Computed values

| formula | system | method | remark | result |
|---|---|---|---|---|
| SiO2 film on the Si(110) substrate | Si atom (bonded to 1 O at 1.66 Å and 3 Si at 2.35 to 2.39 Å; 5.2 Å from the defect's centre; 1.0 Å into the Si from the interface) at interstitial H (charge -1; 1.3 Å into the amorphous SiO2 from the interface) in a stack | PBEsol ΔSCF on HSE06 geometries | atoms' shifts narrowly missed their lab check; one small model of the interface; the frozen core made Si's shifts 12% too large in test molecules | core-level Si 2p binding-energy shift (relative to the mean line inside the Si without the defect) 0.55 eV; initial-state part of the Si 2p shift (relative to the mean line inside the Si without the defect) 0.19 eV; final-state (screening) part of the Si 2p shift (relative to the mean line inside the Si without the defect) 0.36 eV |
| SiO2 on 4H-SiC(11-20) | Si atom (bonded to 1 O at 1.83 Å and 3 C at 1.85 to 1.86 Å; 1.9 Å from the defect's centre; 2.3 Å into the 4H-SiC from the interface) at a C vacancy (charge +1; spin moment 1 μB; 2.2 Å into the 4H-SiC from the interface) in a stack | r2SCAN ΔSCF on HSE06 geometries | atoms' shifts narrowly missed their lab check; one small model of the interface; the mean of any spin-split line; atoms move off their sites; the frozen core made Si's shifts 12% too large in test molecules | core-level Si 2p binding-energy shift (relative to the mean line inside the 4H-SiC without the defect) 1.49 eV |